First-principles data

* Fe2RhAu (P4/mmm), Ag substituting for Au, 1 in 8: HSE12 (remark: doubtful: the cells may be in different spin or electronic states, so their differences needn't come from the stated change) density of states within about 0.4 eV of the Fermi level 0.265 states/eV per atom, spin polarisation near the Fermi level -44.28 %, net spin moment of the cell 61.46 μB, largest spin moment on one atom 3.597 μB
* Ta2WMo5N8 (P3m1): vdW-DF3-opt2 density of states within about 0.4 eV of the Fermi level 0.365 states/eV per atom
* Zn₆S₂SeTe₃ (Cm), neutral antisite Se on the Te sublattice (site 2 of 3), pure-element reservoirs, 36-atom supercell: MACE-MPA-0 (machine-learned potential) defect formation energy -0.46 eV
* Y₃NiZn₂Al₃(101̄0) surface (P6̄2m), d_slab = 12.0 Å: HSE06 calculated band gap 0.00 eV
* Heusler FeCo2Ge (Fm-3m), Ti substituting for Fe, 1 in 8: r2SCAN+rVV10 density of states within about 0.4 eV of the Fermi level 0.245 states/eV per atom, spin polarisation near the Fermi level 49.70 %, net spin moment of the cell 44 μB, largest spin moment on one atom 3.136 μB
* Pt₂AuAg₃(0001) surface (P3̄m1), d_slab = 21.2 Å: r2SCAN+D3(BJ) work function 4.86 eV
* wurtzite-stannite Cu₂CdSiSe₄, Sn dopant on a Se site (site 2 of 3), 1-in-16 replacement: LDA (remark: doubtful: it includes the strain energy of another functional's geometry) substitution energy 2.24 eV
* Mn₃Ir₃Co₃Pb₂Si (Imm2): HSE06 energy of formation -0.27 eV per atom
* In5Ga2As2Sb5 (R3m), neutral In vacancy (site 4 of 5), 42-atom cell: r2SCAN mean outward shift of the defect site's first shell of neighbours -0.421 Å, largest shift of a host atom 0.448 Å
* La₅NS₄ (I4/mmm): MS1 density of states within about 0.2 eV of the Fermi level 0.431 states/eV per atom
* L12 PtAu₃: PBEsol transverse speed of sound in a polycrystal 1.137 km/s, elastic Debye temperature 151.4 K
* Y₄ScS₄ (I4/m): PET-MAD-S 1.6 (machine-learned potential) shear modulus (Hill average) 50.23 GPa, Young's modulus (Hill average) 123.8 GPa, elastic constant C11 158.2 GPa, elastic constant C12 45.11 GPa, elastic constant C13 19.64 GPa, elastic constant C33 210.2 GPa
* Ca₅Ag₄Zn (P4/mmm): MACE-MPA-0 (machine-learned potential) volume 25.7 Å³ per atom
* MnNb2Ge (Ama2): HSE06 calculated band gap 0.00 eV
* Sr₂Au₂Sb (P4/mbm): HSEsol+SOC calculated band gap 0.00 eV
* Au₂AsPO₈ (C2): PBEsol longitudinal speed of sound in a polycrystal 2.866 km/s, transverse speed of sound in a polycrystal 1.600 km/s, elastic Debye temperature 214.8 K
* Y₂SnC(112̄0) surface (R3̄m), d_slab = 5.4 Å: HSE06 calculated band gap 0.00 eV
* Ge2MnSe4 (R-3m), Fe substituting for Mn, 1 in 4: PET-OMat-S (machine-learned potential) (remark: doubtful: it includes the strain energy of another functional's geometry) substitution energy 0.92 eV
* LaNiAu₂(0 0 1) surface (Cmcm), d_slab = 15.0 Å: r2SCAN+rVV10 work function 4.42 eV
* La₃CdAlS₇ (P6₃), neutral Li interstitial, pure-element reservoirs, 24-atom supercell: N12 (remark: doubtful: it includes the strain energy of another functional's geometry) defect formation energy 0.00 eV
* Au7Ag5 (C2/m): r2SCAN lattice constant a 5.012 Å, lattice constant b 8.731 Å, lattice constant c 9.693 Å
* TiBi2, (101) film, about 9 Å thick, with Pb for the outermost Bi: r2SCAN density of states within about 0.2 eV of the Fermi level 0.709 states/eV per atom
* Ca2Pd2Ag (Immm): HSE06 density of states within about 0.2 eV of the Fermi level 0.265 states/eV per atom
* Pd4Ga3Ge (R3): OFR2 density of states within about 0.4 eV of the Fermi level 0.240 states/eV per atom
* RbFeO6I (P312), (11-20) surface, 10.1 Å film: vdW-DF-cx calculated band gap 0.22 eV
* W2GeSi3 (P21/m), (010) surface, 9.1 Å film: HSE06 work function 4.37 eV
* Na₅CuO₂S (P4/mmm), Co dopant on a Cu site, 1-in-4 replacement: r2SCAN lattice constant a 4.520 Å, lattice constant c 8.073 Å, mean distance from the doped site to its 2 nearest neighbours 1.747 Å, change in volume per atom -0.065 %
* MgSc₂In(1 1 0) surface (Pmmm), d_slab = 7.7 Å: r2SCAN surface energy 1.15 J/m²
* Na₂PdZnO₄ (P2/m): vdW-DF volume 11.7 Å³ per atom
* ordered Mg₀.₅Zn₀.₅O(1 0 0) surface (P4̄m2), d_slab = 8.1 Å: HSE06 ionization potential 6.54 eV
* RbLi₂F₃(1 0 0) surface (I4/mmm), d_slab = 7.7 Å: MS-B86bl ionization potential 6.67 eV
* Ti2TaNbC4 (Pmmm): r2SCAN+SOC density of states within about 0.4 eV of the Fermi level 0.264 states/eV per atom